Computed values

Pb3 S1 Te3 Zn1 (space group #160) by PET-OMat-S (machine-learned potential) => compression modulus 23 GPa
Co3 Si1 (space group #63) by PBEsol => compression modulus 251 GPa
Hg2 Mg1 Te4 Zn1 (space group #82) by MACE-MPA-0 (machine-learned potential) => compression modulus 37 GPa
Mg2 O1 Sc6 (space group #225) by HSE06 => compression modulus 65 GPa
Ag2 Ni1 W3 (space group #123) by PET-OMat-S (machine-learned potential) => compression modulus 197 GPa
Si3 Zr1 (space group #221) by PBEsol => compression modulus 123 GPa
Ba2 Ni3 P3 (space group #71) by MACE-MPA-0 (machine-learned potential) => compression modulus 57 GPa
Ni3 W1 (space group #59) by HSE06 => compression modulus 273 GPa
Cr1 Fe2 Te4 (space group #12) by MACE-MPA-0 (machine-learned potential) => compression modulus 42 GPa
Ir1 Sr2 (space group #12) by HSE06 => compression modulus 27 GPa
F1 H1 La2 S2 (space group #187) by HSE06 => compression modulus 88 GPa
Fe2Pt2PdMn2Ni (space group C2/m) by r2SCAN => compression modulus 177 GPa